When a 3-layer stack of WS2 in AbA BcB AbA stacking (sites lettered from the bottom, anions in capitals) is calculated with DFT-LDA (remark: not checked against measurements), the valence band maximum relative to the vacuum above is -5.300 eV and the conduction band minimum relative to the vacuum above is -4.194 eV. We ran DFT-LDA on an antiparallel bilayer of SnSe2 in AbC AcB stacking (at +4% biaxial strain, sites lettered from the bottom, anions in capitals) (remark: not checked against measurements) and found that its valence band maximum relative to the vacuum above is -6.018 eV and its conduction band minimum relative to the vacuum above is -5.627 eV. When 3R-stacked bilayer MoS2 (AbA BcB) (at -4% biaxial strain, sites lettered from the bottom, anions in capitals) is calculated with HSE06 on r²SCAN+rVV10 geometries (remark: not checked against measurements), the valence band maximum relative to the vacuum above (at K) is -6.209 eV, the share of the valence band maximum on layer 1 from the bottom is 0.00 %, the share of the valence band maximum on layer 2 from the bottom is 100 %, the conduction band minimum relative to the vacuum above (at 0.54 of the way from Γ to K) is -4.102 eV, the share of the conduction band minimum on layer 1 from the bottom is 55 % and the share of the conduction band minimum on layer 2 from the bottom is 45 %. When a 180°-twisted HfSe2 bilayer with AbC AcB stacking (at -4% biaxial strain, sites lettered from the bottom, anions in capitals) is calculated with optB86b-vdW (remark: not checked against measurements; rough, as the gap is nearly or fully closed), the valence band maximum relative to the vacuum above is -5.112 eV and the conduction band minimum relative to the vacuum above is -5.259 eV. We ran DFT-LDA on a 5-layer stack of BN in Ab Bc Cb Bc Ab stacking (sites lettered from the bottom, anions in capitals) (remark: not checked against measurements) and found that its valence band maximum relative to the vacuum above is -6.137 eV and its conduction band minimum relative to the vacuum above is -2.204 eV. We ran rev-vdW-DF2 on a van der Waals stack of 3 WSe2 monolayers in AbA/BcB/AbA registry (sites lettered from the bottom, anions in capitals) (remark: not checked against measurements) and found that its valence band maximum relative to the vacuum above is -5.101 eV and its conduction band minimum relative to the vacuum above is -3.929 eV. We ran optB86b-vdW on a 4-layer stack of InSe in AbbA BaaB AccA CaaC stacking (sites lettered from the bottom, anions in capitals) (remark: not checked against measurements) and found that its valence band maximum relative to the vacuum above is -5.625 eV and its conduction band minimum relative to the vacuum above is -4.935 eV. When a bilayer of α-In2Se3-type Ga2Se3 (fourfold side up) on α-In2Se3-type Ga2Se3 (fourfold side down) in AbBcA CaBbC stacking (sites lettered from the bottom, anions in capitals) is calculated with rev-vdW-DF2 (remark: not checked against measurements), the valence band maximum relative to the vacuum above is -5.045 eV and the conduction band minimum relative to the vacuum above is -4.341 eV. When parallel-stacked bilayer H-MoTe2 (AbA BcB) (at +2% biaxial strain, sites lettered from the bottom, anions in capitals) is calculated with rev-vdW-DF2 with spin-orbit coupling (remark: not checked against measurements), the valence band maximum relative to the vacuum above (at Γ) is -4.924 eV, the share of the valence band maximum on layer 1 from the bottom is 46 %, the share of the valence band maximum on layer 2 from the bottom is 54 %, the conduction band minimum relative to the vacuum above (at K) is -4.257 eV, the share of the conduction band minimum on layer 1 from the bottom is 100 % and the share of the conduction band minimum on layer 2 from the bottom is 0.00 %. We ran HSE06 on r²SCAN+rVV10 geometries on a stack of α-In2Se3-type In2S3 (fourfold side down), α-In2Se3-type In2S3 (fourfold side up) and α-In2Se3-type In2S3 (fourfold side down) (bottom to top) in AbBcA BaCcB CaAbC stacking (sites lettered from the bottom, anions in capitals) (remark: not checked against measurements) and found that its valence band maximum relative to the vacuum above (at 0.39 of the way from Γ to K) is -7.668 eV, its share of the valence band maximum on layer 1 from the bottom is 50 %, its share of the valence band maximum on layer 2 from the bottom is 50 %, its share of the valence band maximum on layer 3 from the bottom is 0.00 %, its conduction band minimum relative to the vacuum above (at Γ) is -5.893 eV and its share of the conduction band minimum on layer 1 from the bottom is 9 %. We ran rev-vdW-DF2 on a bilayer of WSSe (S-W-Se from the bottom) on MoSSe (S-Mo-Se from the bottom) in AbA CaC stacking (sites lettered from the bottom, anions in capitals, strained to a common lattice) (remark: not checked against measurements) and found that its valence band maximum relative to the vacuum above is -4.650 eV and its conduction band minimum relative to the vacuum above is -3.573 eV. We ran DFT-LDA on the MoSSe/MoSe2 van der Waals bilayer (AbA CbC, upper layer ordered S-Mo-Se from the interface) (sites lettered from the bottom, anions in capitals, strained to a common lattice) (remark: not checked against measurements) and found that its valence band maximum relative to the vacuum above is -4.816 eV and its conduction band minimum relative to the vacuum above is -3.926 eV. We ran HSE06 on r²SCAN+rVV10 geometries on a single layer of SnS-type SnSe (at +4% strain along the armchair axis with the other axis held, relaxed from a polar start) (remark: not checked against measurements) and found that its valence band maximum relative to the vacuum above (at 0.80 of the way from Γ to X) is -4.948 eV and its conduction band minimum relative to the vacuum above (at 0.84 of the way from Γ to Y) is -3.176 eV. We ran rev-vdW-DF2 with spin-orbit coupling on 3R-stacked bilayer MoSe2 (AbA BcB) (under a vertical pressure of 4 GPa, sites lettered from the bottom, anions in capitals) (remark: not checked against measurements) and found that its valence band maximum relative to the vacuum above (at Γ) is -5.086 eV, its share of the valence band maximum on layer 1 from the bottom is 46 %, its share of the valence band maximum on layer 2 from the bottom is 54 %, its conduction band minimum relative to the vacuum above (at 0.56 of the way from Γ to K) is -4.234 eV, its share of the conduction band minimum on layer 1 from the bottom is 63 % and its share of the conduction band minimum on layer 2 from the bottom is 37 %. When ML WS2 atop polar ML CuBiP2S6 (2×2 on 1×1 cells, the polar layer strained to fit, the polar layer's dipole away from WS2, which lies on its side without the Cu) is calculated with rev-vdW-DF2 (remark: not checked against measurements), the valence band maximum relative to the vacuum above is -5.930 eV and the conduction band minimum relative to the vacuum above is -4.446 eV. We ran optB86b-vdW on a bilayer of GaSe-type In2SSe (S-In-In-Se from the bottom) on InSe in AbbA CaaC stacking (sites lettered from the bottom, anions in capitals, strained to a common lattice) (remark: not checked against measurements) and found that its valence band maximum relative to the vacuum above is -5.808 eV and its conduction band minimum relative to the vacuum above is -4.732 eV. When a single WSe2 layer in the AcA position atop an AbA CaC-stacked MoSe2 homobilayer (sites lettered from the bottom, anions in capitals, strained to a common lattice) is calculated with rev-vdW-DF2 with spin-orbit coupling (remark: not checked against measurements), the valence band maximum relative to the vacuum above (at K) is -5.092 eV, the share of the valence band maximum on layer 1 from the bottom is 0.00 %, the share of the valence band maximum on layer 2 from the bottom is 2 %, the share of the valence band maximum on layer 3 from the bottom is 98 %, the conduction band minimum relative to the vacuum above (at 0.56 of the way from Γ to K) is -4.170 eV and the share of the conduction band minimum on layer 1 from the bottom is 25 %. When monolayer MoSe2 on a polar monolayer of α-In2Se3-type In2S3 (2×2 on √3×√3 cells, rotated by 30°, the polar layer strained to fit, the polar layer's dipole towards MoSe2, which lies on its fourfold side) is calculated with rev-vdW-DF2 (remark: not checked against measurements), the valence band maximum relative to the vacuum above is -5.538 eV and the conduction band minimum relative to the vacuum above is -4.318 eV. When a 3-layer stack of WSi2N4 in AbBcBbA BcCaCcB CaAbAaC stacking (sites lettered from the bottom, anions in capitals) is calculated with r²SCAN+rVV10 (remark: not checked against measurements), the valence band maximum relative to the vacuum above (at Γ) is -4.940 eV, the share of the valence band maximum on layer 1 from the bottom is 90 %, the share of the valence band maximum on layer 2 from the bottom is 10 %, the share of the valence band maximum on layer 3 from the bottom is 0.00 %, the conduction band minimum relative to the vacuum above (at K) is -2.960 eV and the share of the conduction band minimum on layer 1 from the bottom is 0.00 %. We ran rev-vdW-DF2 with spin-orbit coupling on a parallel bilayer of MgCl2 on H-MoTe2 in AbA BcA stacking (sites lettered from the bottom, anions in capitals, strained to a common lattice) (remark: not checked against measurements) and found that its valence band maximum relative to the vacuum above (at K) is -4.825 eV, its share of the valence band maximum on layer 1 from the bottom is 100 %, its share of the valence band maximum on layer 2 from the bottom is 0.00 %, its conduction band minimum relative to the vacuum above (at K) is -3.890 eV, its share of the conduction band minimum on layer 1 from the bottom is 100 % and its share of the conduction band minimum on layer 2 from the bottom is 0.00 %. When 2L WSSe (SWSe–SeWS, AbA BcB stacking) (sites lettered from the bottom, anions in capitals) is calculated with HSE06 on r²SCAN+rVV10 geometries (remark: not checked against measurements), the valence band maximum relative to the vacuum above (at Γ) is -6.070 eV, the share of the valence band maximum on layer 1 from the bottom is 46 %, the share of the valence band maximum on layer 2 from the bottom is 54 %, the conduction band minimum relative to the vacuum above (at 0.55 of the way from Γ to K) is -4.042 eV, the share of the conduction band minimum on layer 1 from the bottom is 56 % and the share of the conduction band minimum on layer 2 from the bottom is 44 %. When a bilayer of H-MoSTe (S-Mo-Te from the bottom) on MoSe2 in AbA BcB stacking (sites lettered from the bottom, anions in capitals, strained to a common lattice) is calculated with rev-vdW-DF2 with spin-orbit coupling (remark: not checked against measurements), the valence band maximum relative to the vacuum above (at Γ) is -3.905 eV, the share of the valence band maximum on layer 1 from the bottom is 52 %, the share of the valence band maximum on layer 2 from the bottom is 48 %, the conduction band minimum relative to the vacuum above (at 0.56 of the way from Γ to K) is -3.529 eV, the share of the conduction band minimum on layer 1 from the bottom is 4 % and the share of the conduction band minimum on layer 2 from the bottom is 96 %. We ran r²SCAN+rVV10 on an α-In2Se3-type monolayer of Ga2S3 (at -4% biaxial strain, relaxed from a polar start, fourfold metal below and sixfold above) (remark: not checked against measurements) and found that its valence band maximum relative to the vacuum above (at 0.22 of the way from Γ to M) is -6.822 eV and its conduction band minimum relative to the vacuum above (at M) is -4.856 eV. When 2L α-In2Se3 (AcBbA/BcCaB, tetrahedral sides inward) (under a vertical pressure of 8 GPa, sites lettered from the bottom, anions in capitals) is calculated with optB86b-vdW (remark: not checked against measurements; a layer's own planes slip at some shifts, so it may keep its form only by symmetry; the stacking is a saddle in r2SCAN+rVV10 once the layers' own planes may shear), the valence band maximum relative to the vacuum above is -6.590 eV and the conduction band minimum relative to the vacuum above is -6.026 eV. When the NbOI2 monolayer (NbOI2 structure type) (at -2% biaxial strain, relaxed from a polar start) is calculated with PBEsol with spin-orbit coupling (remark: not checked against measurements; it has no polar well), the valence band maximum relative to the vacuum above (at Γ) is -5.059 eV and the conduction band minimum relative to the vacuum above (at Γ) is -4.501 eV. When a heterostructure of GaSe-type monolayer GaTe on polar monolayer α-In2Se3 (1×1 on 1×1 cells, the polar layer strained to fit, the polar layer's dipole away from GaSe-type GaTe, which lies on its sixfold side) is calculated with rev-vdW-DF2 with spin-orbit coupling (remark: not checked against measurements), the valence band maximum relative to the vacuum above (at 0.23 of the way from Γ to K) is -5.227 eV, the share of the valence band maximum on layer 1 from the bottom is 20 %, the share of the valence band maximum on layer 2 from the bottom is 80 %, the conduction band minimum relative to the vacuum above (at Γ) is -5.062 eV, the share of the conduction band minimum on layer 1 from the bottom is 59 % and the share of the conduction band minimum on layer 2 from the bottom is 41 %. We ran r²SCAN on an SnS-type monolayer of SnS (at -2% biaxial strain, relaxed from a polar start) (remark: not checked against measurements) and found that its valence band maximum relative to the vacuum above is -4.901 eV and its conduction band minimum relative to the vacuum above is -3.128 eV. We ran HSE06 on r²SCAN+rVV10 geometries on an antiparallel-stacked heterobilayer of CdBr2 atop InSe with the stacking sequence AbbA CbA (sites lettered from the bottom, anions in capitals, strained to a common lattice) (remark: not checked against measurements) and found that its valence band maximum relative to the vacuum above (at 0.26 of the way from Γ to K) is -6.403 eV, its share of the valence band maximum on layer 1 from the bottom is 96 %, its share of the valence band maximum on layer 2 from the bottom is 4 %, its conduction band minimum relative to the vacuum above (at Γ) is -4.037 eV, its share of the conduction band minimum on layer 1 from the bottom is 82 % and its share of the conduction band minimum on layer 2 from the bottom is 18 %. We ran optB86b-vdW on a 180°-twisted ZrSe2 bilayer with AbC AcB stacking (at -4% biaxial strain, sites lettered from the bottom, anions in capitals) (remark: not checked against measurements; rough, as the gap is nearly or fully closed) and found that its valence band maximum relative to the vacuum above is -5.235 eV and its conduction band minimum relative to the vacuum above is -5.444 eV. When a parallel bilayer of HfS2 on GaS in AbbA CaB stacking (sites lettered from the bottom, anions in capitals, strained to a common lattice) is calculated with r²SCAN+rVV10 (remark: not checked against measurements), the valence band maximum relative to the vacuum above (at 0.20 of the way from Γ to K) is -6.328 eV, the share of the valence band maximum on layer 1 from the bottom is 89 %, the share of the valence band maximum on layer 2 from the bottom is 11 %, the conduction band minimum relative to the vacuum above (at M) is -5.159 eV, the share of the conduction band minimum on layer 1 from the bottom is 1 % and the share of the conduction band minimum on layer 2 from the bottom is 99 %. We ran DFT-LDA on a bilayer of H-WSTe (S-W-Te from the bottom) on MoSe2 in AbA CbC stacking (sites lettered from the bottom, anions in capitals, strained to a common lattice) (remark: not checked against measurements) and found that its valence band maximum relative to the vacuum above is -3.845 eV and its conduction band minimum relative to the vacuum above is -3.320 eV. We ran optB86b-vdW on a single HfSe2 sheet on a polar monolayer In2S3 substrate of the α-In2Se3 structure type (1×1 on 1×1 cells, the polar layer strained to fit, the polar layer's dipole towards HfSe2, which lies on its fourfold side) (remark: not checked against measurements) and found that its valence band maximum relative to the vacuum above is -5.401 eV and its conduction band minimum relative to the vacuum above is -5.149 eV.